Simulation summary

Formula  Space group  System  Method  Remark  Result
amorphous In-Ga-Zn-O (In:Ga:Zn = 2:1:3)  -  Zn atom (with a share of the trapped electrons; neighbours O at 1.92, 2.02 and 2.05 Å; nearest metal In at 2.55 Å; 6.4 Å from the defect) at an O vacancy holding one H (charge -1; as H on metal; the missing O was bonded to 3 In and 1 Zn; nearest metals In at 2.0 Å, Zn at 2.4 Å, In at 2.4 Å, In at 2.5 Å and Zn at 2.9 Å)  r2SCAN meta-GGA  a learned potential made the glass; metals trap two of the electrons, and in HSE06 such forms are almost never as stable as charge +1; includes a lasting rearrangement of the glass  additional s electron count in the atom's sphere compared with its defect-free value 0.06
Re  P6₃/mmc, no. 194  dissolved Pt  RPBE on r2SCAN geometries  the same calculation in r2SCAN missed its lab check on differences between solutes  activation energy for vacancy-mediated diffusion at equilibrium, referenced to the most stable site 5.08 eV
Si on Hf's site near the interface of Hf0.5Zr0.5O2/SiO2 on Si(001)  -  0.9 Å into the amorphous Hf0.5Zr0.5O2 from interface 2, the first interface of SiO2 with Hf0.5Zr0.5O2, at a site bonded to 6 O, Fermi level at the VBM of Si, against Si and hcp Hf  r2SCAN meta-GGA  one site in one model; not checked against measurements  formation energy (q = -1) 4.12 eV
β-Si₃N₄  P6₃/m, no. 176  magnesium substitutional on silicon neighboring silicon on the nitrogen site, 3-fold Si-coordinated N site, mean distance 1.74 Å, total magnetic moment 1 μB for q = -2 and 0 μB for q = -3  HSE06 hybrid DFT  the pair isn't bound at some charges; such values missed their lab check  emission bandwidth at 0 K for hole capture by a center of charge -3 0.57 eV
NiGe  Pnma, no. 62  cleavage on the (001) plane, MnP structure, setting with c > a > b, interlayer spacing 1.00 Å at the cut, Ge termination on both surfaces  r2SCAN meta-GGA  not checked against measurements  Griffith work of fracture after relaxation in a 1×1 in-plane cell (both fracture surfaces together) 3.15 J/m²; ideal work of separation W_sep to create two unrelaxed surfaces 3.38 J/m²; critical cleavage stress σ_c for rigid separation 22.9 GPa; opening displacement at peak traction 0.6 angstrom; ideal work of separation per severed bond (no relaxation) 0.65 eV
homogeneous gas reaction in which MoH(O)₂Br and AlH₃ swap ligands to yield MoH₂(O)₂ and AlH₂Br  -  -  ωB97X-D3(BJ)  -  Mo–Br interatomic distance for the bond that reacts in the first reactant 2.39 angstrom; Mayer bond order of the reacting Mo-Br bond in the first reactant 1.03; Hirshfeld charge of Mo in the first reactant 0.83 e; length of the reacting Al–H bond in the second reactant 1.59 angstrom; Mayer bond order (MBO) of the reactive Al–H bond in the second reactant 0.95; Hirshfeld charge on Al in the second reactant 0.49 e
α-cristobalite SiO2(101) with 4.9 single silanols per nm²  -  reaction O-Ni(EtCp)* + H2O → O-Ni(OH)* + EtCpH (co-reactant's ligand exchange; following O-H* + Ni(EtCp)2 → O-Ni(EtCp)* + EtCpH; the grafted Ni is bonded to one O and one OH of the surface), 1.63 nm² cell  ωB97M-V//r2SCAN+rVV10  r2SCAN+rVV10 missed its lab check on barriers; a lower path may exist  activation energy with respect to the adsorbed reactant 1.36 eV; E_TS relative to separated reactants 0.59 eV; reverse activation energy from the adsorbed products 0.53 eV; ΔE‡_overall, largest rise from any state to a subsequent one, desorption step included 1.64 eV
H-terminated Ge(111) (one H per surface Ge atom)  -  etch step (*Ge)GeH2F → *GeF + GeH2(g) (GeH2 leaving), supercell cross-section 1.25 nm²  r2SCAN+rVV10  -  ZPE correction to ΔE to the separated products -0.15 eV
NiCl₂(101̄4) surface  -  ligand transfer Cl* + SiI(CH3)3 → I* + SiCl(CH3)3, which hands I to a top Ni atom (originally bonded to 5 Cl), 1.44 nm^2 surface supercell  RPBE//r2SCAN+rVV10  not checked against measurements  pre-reaction adsorption energy, negative for a bound state 0.13 eV; net reaction energy including product desorption, relative to the separated reactants -0.22 eV; final-state energy before desorption, relative to the separated reactants 0.78 eV
aqueous cleavage of the Si-Si bond of SiH-Si at a corner of a ten-atom cage cut from silicon and capped with H, as on a (111) face (a cluster model of silicon) by F⁻ with NH4⁺  -  3 extra explicit H2O, [preassociated etchant] = 1 M, direct route, no adduct  PBE0-D3(BJ)/SMD//B3LYP-D4  this method missed its lab check; the change with temperature is unreliable; rough, as its top isn't a saddle; B3LYP-D4 and ωB97M-V disagree, so the saddle may be misplaced  lg(k/s⁻¹) per bond from Eyring theory at 80 °C and c(preassociated etchant) = 1 mol/L -6.7
bare InP(110) surface  -  etch step *PH2 + *PH → *P + PH3(g) (PH3 forming from PH2 and a neighbouring PH; once the site has reacted with 3 HCl), 1.47 nm^2 surface supercell  r2SCAN+rVV10  not checked against measurements; a higher saddle may lie on the way; the initial surface may have a lower form; the reference surface relaxed to a lower form; the saddle covers only a later part of the step  forward activation energy, relative to the initial state (IS) 0.51 eV
c-BN  -  magnesium substitutional on boron neighboring a magnesium substitutional on boron, charge -1, spin 1/2, about C2v symmetry, nucleus: N with 2 B at 1.46 Å and 2 Mg at 1.86 Å, with the most spin  DD-PBE0 on HSE06 geometries  -  isotropic part of the nitrogen-14 hyperfine tensor 17.9 MHz; dipolar hyperfine coupling T of ¹⁴N (A∥ = A_iso + 2T) 29.9 MHz; net spin within the atom's Voronoi cell 0.544 electrons
reaction AlCpI2* → AlCpI* + I* on Al-terminated D023-ZrAl3(110)  -  -  harmonic transition-state theory on rev-vdW-DF2  this method missed its lab check on barriers  log10 of the forward rate constant in s⁻¹ at 200 °C 11.7; log10 of the forward rate constant in s⁻¹ at 300 °C 11.8; log10 of the forward rate constant in s⁻¹ at 400 °C 11.9; log10 of the reverse reaction rate per site in s⁻¹ at unit coverages and 300 °C 8.9; log₁₀ of the surface reaction probability per collision from the gas phase at 300 °C 0.0
monoclinic ZrO₂  -  scandium substitutional on zirconium neighboring a tantalum substitutional on zirconium, charge -1, spin 1/2, about C1 symmetry, nucleus: Zr with 7 O at 2.05 to 2.28 Å, 3.45 Å from the atom with the most spin  DD-PBE0 on HSE06 geometries  -  net spin within the atom's Voronoi cell 0.013 electrons
HfC  Fm3̄m, no. 225  iridium substitutional on hafnium, rich limits from the elemental reference phases or the onset of spontaneous vacancy formation, neglecting secondary compound phases  PBEsol on r2SCAN geometries  not checked against measurements  solution energy of Ir under Hf-rich conditions, relative to bulk Ir 3.72 eV; solution energy of Ir under C-rich conditions, relative to bulk Ir 2.51 eV
free-standing (111) slab of monoclinic (P21/c) ZrO₂ with 6 cation layers  -  no surface passivation, La incorporated mid-film on Zr sites, 2 per 49 Å² cell along with 1 oxygen vacancy  r2SCAN+rVV10  not checked against measurements  site-averaged lanthanum effective coordination number 7.05; mean La bond distance 2.447 angstrom; mean net atomic charge of La from Bader analysis 2.15 e; nearest-neighbor La–La distance 3.66 angstrom; minimum distance r_min from La to the O vacancy site 1.83 angstrom; mean change of the bond vectors well away from the dopants 0.12 angstrom
amorphous In-Ga-Zn-O (In:Ga:Zn = 1:2:1)  -  O atom (bonded to 1 In and 2 Ga at 1.83 to 2.13 Å), sample 8, generated by quenching, no defect introduced  r2SCAN meta-GGA  such values missed their lab check; a learned potential made the glass  C_Q(¹⁷O) 5.82 MHz; EFG tensor asymmetry 0.51
Hf in place of Al in the a-Al₂O₃ stack between Mo(110) electrodes, with an added 6.2 O/nm²  -  at interface 1, 2.3 Å from the electrode's outer plane, bonded to 5 O, 8.9×10¹³ per cm²  HSE06 hybrid DFT  one site in one model; only its sign was checked against measurements  electron barrier shift (positive for an increase in effective work function) -0.08 eV
Ta_Zr substitutional defect in amorphous Ni₅₀Zr₅₀  -  averaged over sites  r2SCAN meta-GGA  a learned potential made the glass  Bader charge on the Ta atom 0.44 e; volume of the Bader basin of Ta 18.4 Å^3; on-site magnetic moment of Ta 0 Bohr magnetons; NN distance around Ta 2.47 angstrom
β-Mo₂N, clean (001) surface  -  ordered monolayer of the phosphonic acid C8H19O3P (R-PO(OH)2 → RPO3H* + ½ H2, R = octyl), molecules packed at 3.69 per nm², 2 to a cell  rev-vdW-DF2  this kind of calculation missed its lab check; r2SCAN+rVV10's magnetism here may be an artefact; such tilts were far too large; protons moved, so the layer isn't quite the equation's product  average chain tilt angle with respect to the surface normal 45.5 °
amorphous indium zinc oxide with an atomic In:Zn ratio of 2:1  -  In atom (bonded to 5 O; 2.93 Å from the defect) at an O vacancy (charge +2; the missing O was bonded to 2 In and 1 Zn; nearest metals Zn at 1.5 Å, In at 2.1 Å, Zn at 2.7 Å, In at 2.9 Å and Zn at 3.1 Å)  r2SCAN meta-GGA  such values missed their lab check, which had only other elements; a learned potential made the glass; the sign means little, as η is near 1  C_Q (e²qQ/h) of ¹¹⁵In -238 MHz; EFG tensor asymmetry 0.91
amorphous indium gallium oxide with an atomic In:Ga ratio of 2:1  -  Ga atom (bonded to 4 O at 1.77 to 1.89 Å), sample 4, generated by quenching, no defect introduced  r2SCAN meta-GGA  such values missed their lab check; a learned potential made the glass  ⁷¹Ga NMR quadrupolar coupling parameter C_Q 23.9 MHz; EFG tensor asymmetry 0.70
Mo(acac)3 adsorbed on Mo(110) precovered with 14.3 Zn per nm²  -  1.75 nm² cell, acac: acetylacetonate  rev-vdW-DF2  -  longest carbon-carbon bond length in the adsorbate 1.50 angstrom; max. Mo-O bond length (adsorbate) 2.05 angstrom; max. C-O bond length (adsorbate) 1.30 angstrom
AlSb  F4̄3m, no. 216  C on Sb's site at the Al core of the 30° Shockley partial, Burgers vector 1/6⟨112⟩, line along ⟨110⟩, glide plane (111), core structure: glide set, with its core atoms paired along the line, one defect per 17.5 Å of line  r2SCAN meta-GGA  -  shortest interatomic distance from C in the bulk crystal (charge state -1) 2.04 angstrom; Lowdin charge of C, bulk defect in charge state -1 -1.01 e